- PdNa2GeO4 [P4/nmm, no. 129], no spin: r2SCAN B_0 88 GPa
- MnO2 (manganese dioxide) [Pnma, no. 62]: r²SCAN+U B_0 217 GPa; vs experiment: MnO2 (phase not stated): bulk modulus 340 GPa (polycrystal, adiabatic, Birch-Murnaghan fit, initial density 4.31 g/cm3, shock-wave Hugoniot)
- Bi2GeTe4 [R-3m, no. 166]: r²SCAN+rVV10 B_0 32 GPa
- YGdSe2S [Cmcm, no. 63]: r²SCAN+rVV10 B_0 76 GPa
- ordered Rb1.5Na0.5BeF4 [P-3m1, no. 164]: r2SCAN B_0 37 GPa
- TmAu3 [P63/mmc]: PBE B_0 109 GPa
- CoPS (cobalt phosphosulfide) [P21/c, no. 14]: r2SCAN B_0 160 GPa
- fcc aluminum: PBE B_0 79 GPa; vs experiment: bulk modulus 76 GPa (fcc)
- hexagonal NiSe [P63/mmc]: r2SCAN B_0 96 GPa
- W2Re3Co3B4 (tungsten rhenium cobalt boride) [Pm, no. 6], no spin: r2SCAN B_0 358 GPa
- PbFCl-type EuBrF [P4/nmm]: r2SCAN B_0 45 GPa
- Rb2O2 [Immm]: r²SCAN+rVV10 B_0 32 GPa
- Th2MgN3I [P-3m1, no. 164]: r²SCAN+rVV10 B_0 67 GPa
- GdRhSnH2 (gadolinium rhodium tin hydride) [P63/mmc, no. 194]: r2SCAN B_0 103 GPa
- CrB-type GaNd: PBE B_0 55 GPa
- Re3KO2N4 [Cm, no. 8]: r²SCAN+rVV10 B_0 106 GPa